First-principles data

1. hexagonal lanthana (P3̄m1, No. 164), Oᵢ defect, charge +1, spin 1/2, about Ci symmetry, nucleus: La with 7 O at 2.36 to 2.73 Å, 4.73 Å from the atom with the most spin, mean of 2 alike: HSE06 hybrid DFT (remark: this charge is never the stable one; the isotropic part lacks core polarization) ¹³⁹La A-tensor principal component (smallest in magnitude) 0.24 MHz, middle eigenvalue of the ¹³⁹La hyperfine interaction tensor (ordered by absolute value) 0.29 MHz, largest-magnitude principal value of the HFC tensor A(¹³⁹La) 2.73 MHz